Crystal & Space group & Case & Method & Remark & Result \\
\hline
Cl2 O1 Ru1 & Immm, No. 71 & - & r²SCAN+rVV10 shifted to the HSE06 gap & - & direct absorption at 589 nm 6.4 per μm \\
Fe1 Mn3 & Pmm2, No. 25 & - & r²SCAN + spin-orbit coupling & - & magnetic anisotropy constant 0.67 MJ/m³; magnetic anisotropy energy 0.058 meV per magnetic atom \\
F6 O2 Rh1 & P-1, No. 2 & - & r²SCAN+rVV10 & - & resistivity times mean free path along worst axis 450 ×10⁻¹⁶ Ω m²; spin polarisation of current -100 % \\
Cu (111) bonded to AlPO4 (10−12) (berlinite type) & - & - & r²SCAN+rVV10 & - & spacing 1.81 Å \\
Mn1 Rh1 Zn2 & Fm-3m, No. 225 & - & r²SCAN + spin-orbit coupling & - & orbital moments (spins along [1 1 −1], Mn) 0.016 μB; orbital moments (spins along [1 −1 0], Mn) 0.017 μB \\
MnNi4Pt5 & Pmmm & - & r²SCAN + spin-orbit coupling & - & orbital moments (spins along b, Mn) 0.035 μB; orbital moments (spins along c, Mn) 0.048 μB \\
cubic HfV2O7 & Pa-3, No. 205 & substitutional Mo on the vanadium site (Mo_V), in the growth regime where the defect forms most readily & r²SCAN with HSE06 band edges & further charges may be stable & formation energy with Fermi level in mid gap -0.73 eV \\
Ag2AuAl & P4/nmm & 197Au Mössbauer spectrum & DFT (r2SCAN) & - & quadrupole splitting (Au) 0.22 mm/s; field gradient Vzz (Au) 2.05 ×10²¹ V/m²; field gradient's asymmetry (Au) 0.00 \\
Ba3Si4P6 & P21/m & holes & r²SCAN + spin-orbit coupling & The undoped crystal's own electrons and holes change the coefficient by 10 μV/K or more up to 10¹⁹ per cm³ at 900 K, and the second set's often at heavier doping and lower temperature too. Those values hang on the gap, and on giving electrons and holes the same relaxation time. r2SCAN usually makes a gap too narrow. HSE06 gives these bands a gap of 1.08 eV & Seebeck coefficient at 900 K (doping 1e+18 per cm³) 19 μV/K \\
Bi2 In2 Se5 & P-3m1, No. 164 & conduction-band electrons & r²SCAN + spin-orbit coupling & The undoped crystal's own electrons and holes change the coefficient by 10 μV/K or more up to 10²¹ per cm³ at 300 K, up to 10²¹ at 600 K and up to 10²¹ at 900 K, and the second set's often at heavier doping and lower temperature too. Those values, of which some even have their sign reversed, hang on the overlap, and on giving electrons and holes the same relaxation time. r2SCAN can close a real gap. HSE06 gives these bands no gap & Seebeck coefficient at 900 K (doping 1e+18 per cm³) -3 μV/K; Seebeck coefficient at 900 K (doping 1e+20 per cm³) -7 μV/K \\
La5 Sc1 & P-62m, No. 189 & - & DFT (r2SCAN) & - & field gradient's asymmetry (Sc) 0.00 \\
Co15 Fe2 Sc2 & R-3m, No. 166 & - & r²SCAN + spin-orbit coupling & - & orbital moments (spins along c, Sc) -0.026 μB; orbital moments (spins along c, Fe) 0.065 μB; orbital moments (spins along a, Sc) -0.021 μB; orbital moments (spins along a, Fe) 0.060 μB \\
Ca2 La1 Ni3 Pt6 & R-3m, No. 166 & - & DFT (r2SCAN) & - & field gradient Vzz (Pt) -26.3 ×10²¹ V/m²; field gradient's asymmetry (Pt) 0.24 \\
Fe2Pd6Au & C2/m & - & r²SCAN + spin-orbit coupling & - & magnetic anisotropy constant 0.19 MJ/m³; magnetic anisotropy energy 0.077 meV per magnetic atom; magnetic anisotropy field 0.63 T \\
Au2 Mg1 Zn1 & P6_3/mmc, No. 194 & - & DFT (r2SCAN) & - & quadrupole coupling size (Au) 160 MHz; highest NQR line (Au) 80.0 MHz \\
Ga5 Mn1 V1 & Cmmm, No. 65 & - & r²SCAN + spin-orbit coupling & - & magnetic anisotropy constant 0.036 MJ/m³; magnetic anisotropy energy 0.023 meV per magnetic atom; magnetic anisotropy field 0.28 T; magnetic hardness parameter 0.65; bound on the energy product 21 kJ/m³ \\
rhombohedral LaAlO3 & R-3c, No. 167 & vacancy-F pair (V_Al–F_O) & hybrid DFT (HSE06) & the host may rearrange around F_O–v_Al(+2); a level of F_O–v_Al may be missing; shallow levels aren't counted & highest stable charge 2 e \\
Mn1 Ni2 Rh1 & P4/mmm, No. 123 & - & r²SCAN + spin-orbit coupling & - & magnetic anisotropy constant 1.24 MJ/m³; magnetic anisotropy energy 0.12 meV per magnetic atom; magnetic anisotropy field 2.4 T; magnetic hardness parameter 0.97; bound on the energy product 327 kJ/m³ \\
Mg0.5Mn0.5Se & P63mc & random alloy & hybrid DFT (HSE06) & - & calculated band gap 3.37 eV \\
Mn0.75Zn0.25S & F-43m, No. 216 & statistically disordered mixed crystal & hybrid DFT (HSE06) & - & calculated band gap 3.43 eV \\
cubic double perovskite Ba2LuOsO6 & - & 189Os nuclear gamma resonance (NGR) spectrum & DFT (r2SCAN) & - & quadrupole coupling (Os) -0.12 mm/s; field gradient Vzz (Os) -0.17 ×10²¹ V/m²; field gradient's asymmetry (Os) 0.00 \\
TlI (111) (Cmcm)/NaHoS2 (0001) (R-3m) heterointerface & - & - & r²SCAN+rVV10 with HSE06 band edges & 4f levels left out; this method missed its lab check & conduction offset (film less substrate) -0.56 eV \\
wolframite-type MnReO4 & - & - & DFT (r2SCAN) & - & Curie Weiss temperature -93 K \\
Cu2 Pt1 Si1 & Immm, No. 71 & - & DFT (r2SCAN) & - & field gradient Vzz (Pt) -23.1 ×10²¹ V/m²; field gradient's asymmetry (Pt) 0.42 \\